Computed values

## Hf2Zr2Se5S3, nanosheet
TPSS results
EA: 5.1 eV

## SiO2 (space group Cc), (010) surface, 8.8 Å film
LDA results
EA: 5.4 eV
measured: SiO2 (amorphous): electron affinity 0.9 eV (300 K, approximate)

## GaAlN2 (space group R3m), (11-20) surface, 4.7 Å film
PBEsol results
EA: 4.0 eV

## monoclinic CdZn2SSe2 (space group Cm, no. 8), (010)-oriented surface, 6.1 Å film
PBE results
EA: 3.9 eV

## tetragonal Cd2SSe (space group P4/mmm, no. 123), (110)-oriented surface, 5.5 Å film
LDA results
EA: 4.9 eV

## chalcopyrite AISe, (110)-oriented surface, 4.4 Å film
LAK results
EA: 3.9 eV

## zinc-blende SiGe (space group F-43m), (110) surface, 9.8 Å film, hydrogen-capped
HSE06@PBE results
EA: 3.2 eV

## monoclinic SnSSe (space group P2_1/m, no. 11), nanosheet, 1 layer
HSE06@PBE results
EA: 5.0 eV

## orthorhombic LiSi2N3 (space group Cmc2_1, no. 36), (110)-oriented surface, 9.2 Å film
PBEsol results
EA: 1.9 eV

## VReSe3S, nanosheet
PBE results
remark: doubtful
EA: 4.1 eV

## orthorhombic sodium bismuth disulfide (space group Fdd2, no. 43), (010)-oriented surface, 5.8 Å film
HSE06@PBE results
EA: 3.7 eV

## GaAlAsSb (space group P3m1), (11-20) surface, 6.3 Å film
PBEsol results
EA: 4.6 eV

## Al2AsP (space group P3m1), (11-20) surface, 9.9 Å film
HSE06@PBE results
EA: 3.6 eV

## Au2S3 (space group Fdd2), (010) surface, 10.6 Å film
r²SCAN results
EA: 4.9 eV

## rhombohedral Hg3Zn2SeTe4 (space group R3m, no. 160), (11-20)-oriented surface, 8.8 Å film
PBEsol results
EA: 4.1 eV

## GaBi, (110) film, about 9 Å thick, with Sb for the outermost Bi
HSEsol results
EA: 4.1 eV